DFT results

According to DD-RSH-CAM, Cl at an interstitial site in polar orthorhombic ZrO2 (remark: the guest may have taken a host atom's site) has a Cl–Zr nearest-neighbour bond length for charge +1 of 2.39 Å, a Cl–Zr nearest-neighbour bond length for charge -1 of 2.39 Å and a Cl–Zr nearest-neighbour bond length for charge -2 of 2.41 Å.